With r2SCAN+rVV10 shifted to the HSE06 gap, we obtain for AgAlCl6Fr2 [Fm-3m] a threshold energy for direct absorption of 10 per micrometer of 6.36 eV, a direct contribution to the absorption coefficient at 589 nm of 0.00 per μm and an ideal solar cell efficiency η (thickness L = 0.5 μm, direct absorption) of 0.0 %.
Calculations on BaBi2PtRh [P2_1/m] with r2SCAN+rVV10 yield an absorption cross section per unit volume of a small sphere in water from 400 to 700 nm of 22 μm²/μm³ and an absorption cross section per unit volume of a small sphere in water from 700 to 1350 nm of 6.1 μm²/μm³.
Calculations on Cr3Na3S8Sn [R-3m] with r2SCAN meta-GGA yield a first-neighbor distance r(Cr–S) of 2.44 Å, a first-neighbor distance r(Sn–S) of 2.55 Å and a first-neighbor distance r(Na–S) of 2.86 Å.
With r2SCAN+rVV10, we obtain for C12H12Br4CuN2 [P-1] a band gap pressure coefficient of -3.6 meV/GPa, a theoretical dE_g/d ln V of 0.04 eV, a theoretical direct-gap volume deformation potential aV of -0.01 eV and a modulus of hydrostatic compression of 11.3 GPa.
Calculations on Ba2B6O9(OH)4 [P21] with r2SCAN meta-GGA yield an elastic constant C11 of 108 GPa, an elastic constant C12 of 40.9 GPa, an elastic constant C13 of 34.0 GPa, an elastic constant C22 of 192 GPa, an elastic constant C23 of 26.2 GPa and an elastic constant C33 of 116 GPa.
With r2SCAN+U+rVV10, we obtain for Cl2F5Mn2Tl3 [I4/mmm] a manganese electric field gradient (Vzz) of -0.35 ×10²¹ V/m², a manganese electric field gradient (EFG) asymmetry parameter of 0.00, a magnitude of the Mn quadrupole coupling constant of 2.78 MHz, a maximum manganese nuclear quadrupole resonance (NQR) frequency of 0.833 MHz, a chlorine electric field gradient (Vzz) of 3.72 ×10²¹ V/m² and a chlorine electric field gradient (EFG) asymmetry parameter of 0.00.
With r2SCAN meta-GGA, we obtain for CaYCu4Si4 [P4/mmm] a 450 nm reflectance of 42 %, a 550 nm reflectance of 46 %, a 633 nm reflectance of 46 % and a 650 nm reflectance of 47 %.
With r2SCAN+rVV10, we obtain for AlSe3Y [Pm] a bulk-to-shear modulus ratio of 1.74, a longitudinal sound velocity of 3.69 km/s, a transverse acoustic velocity of 2.10 km/s, a vm of 2.34 km/s, a θD of 230 K and a minimal lattice thermal conductivity (k_min) of 0.48 W/(m·K).